Computed values

MgTa2Zr (space group P4mm)
functional: WC
remark: doubtful
mean Fermi speed: 2.656 10⁵ m/s

RuCaAs (space group No. 187)
functional: LDA
remark: doubtful
mean Fermi speed: 3.373 10⁵ m/s

ScLaAgCu (space group F-43m)
functional: WC
remark: doubtful
mean Fermi speed: 2.867 10⁵ m/s

SnAg2Mg (space group No. 123)
functional: LAK
remark: doubtful
mean Fermi speed: 10.70 10⁵ m/s